Computed values

compound  symmetry  method  formation enthalpy [eV atom⁻¹]
Cs2HgMnCl6  Fm-3m, No. 225  r²SCAN+U  -1.68
Sc3CoNi2Sb3  Imm2, No. 44  r2SCAN  -0.87
ScBe3As3  P63/mmc, No. 194  r²SCAN+rVV10  -0.56
Cs4Pb2Sn3  P21, No. 4  r2SCAN  -0.34